Simulation summary

DFT (PBEsol) predicts that the (11-20) surface plane of LiNbO3-type MgTiO3 (10.1 Å thick) has a calculated smallest direct gap of 2.901 eV. Experimentally, bulk MgTiO3 (R-3) has a band gap of 3.7 eV (298 K).

hybrid DFT (HSE06) gives the (1 0 0) surface plane of Be1 Hg1 S3 Zn1 (No. 44) (3.7 Å thick) a calculated smallest direct gap of 2.803 eV.

hybrid DFT (HSE06) predicts that the (1 0 1) surface plane of As2 Ca1 Y2 (No. 127) (10.5 Å thick) (remark: doubtful: the gap is so narrow that the bands may be crossed or inverted) has a calculated smallest direct gap of 0.143 eV.

DFT (PBEsol) predicts that the (1 0 1) surface plane of In2 Mg1 Se4 (No. 121) (5.2 Å thick) has a calculated smallest direct gap of 1.839 eV.

rVV10 predicts that a two-dimensional structure of Bi2 S2 Se1 (No. 166) (1-layer) has a calculated smallest direct gap of 1.466 eV.

hybrid DFT (HSE06) gives a two-dimensional structure of Ca1 Cl2 O2 Pb2 (No. 12) (1-layer) a calculated smallest direct gap of 4.223 eV.

hybrid DFT (HSE06) gives the (001) surface of Tl2ZrBr6 (C2/m) (12.2 Å film) a calculated smallest direct gap of 3.737 eV.

r2SCAN+rVV10 gives ScNbCo2Sb2 (Pmn21) a calculated smallest direct gap of 1.020 eV.

TASK gives a sheet of NiO2 (R-3m) (1 layer) a calculated smallest direct gap of 2.002 eV.

GW (G0W0@PBEsol) gives the (10-10) surface of KRhSe2 (P-3m1) (13.2 Å film) a calculated smallest direct gap of 1.307 eV.

HISS predicts that the (100) surface of CsRb2MgBr5 (Immm) (7.9 Å film) has a calculated smallest direct gap of 4.508 eV.

DFT (r2SCAN) predicts that the (1 1 0) surface plane of Co1 H6 Rb3 (No. 225) (11.9 Å thick) has a calculated smallest direct gap of 1.523 eV.

N12 predicts that the (0 1 0) surface plane of Ba1 Bi1 Cu1 Se3 (No. 11) (4.2 Å thick) has a calculated smallest direct gap of 1.643 eV.

DFT (r2SCAN) gives the (0 1 0) surface plane of Cd2 Pb1 Se4 Zn1 (No. 8) (8.5 Å thick) a calculated smallest direct gap of 1.803 eV.

r2SCAN+D3(BJ)-ATM predicts that the (0 1 0) surface plane of wolframite-type GaNbO4 (11.1 Å thick) has a calculated smallest direct gap of 3.173 eV.

DFT (PBEsol) gives the (11-20) surface plane of Br6 In1 Sn1 Y1 (No. 149) (7.4 Å thick) a calculated smallest direct gap of 2.984 eV.

mTASK predicts that a two-dimensional structure of In2 S3 (No. 8) (1-layer) has a calculated smallest direct gap of 2.876 eV. In experiments on bulk In2 S3 (β, I41/amd), the smallest direct gap is 2.03 eV (300 K, optical).

DFT (PBEsol) predicts that the (1 1 0) surface plane of Al1 Au1 S2 (No. 13) (15.7 Å thick) has a calculated smallest direct gap of 1.026 eV.

HSEsol gives K1 Nb1 O3 (No. 148) a calculated smallest direct gap of 5.535 eV.

HSEsol gives the (1 0 0) surface plane of Br1 F2 K3 (No. 71) (4.3 Å thick) a calculated smallest direct gap of 5.251 eV.

HISS predicts that a (010) film of CuInS2 (about 8 Å thick (on the ordered crystal's own axes), with Se for the outermost S) has a calculated smallest direct gap of 2.239 eV.

GW (G0W0@PBEsol) predicts that a two-dimensional structure of ordered ZrS1.75Se0.25 (No. 8) (1-layer) has a calculated smallest direct gap of 2.250 eV.

hybrid DFT (HSE06) predicts that half-Heusler TaIrGe has a calculated smallest direct gap of 2.499 eV.

GW (G0W0@PBEsol) predicts that the (110) surface of zinc-blende InP (F-43m) (18.7 Å film) has a calculated smallest direct gap of 1.506 eV. When bulk InP (zinc-blende, F-43m) is measured, the band gap is 1.29 eV.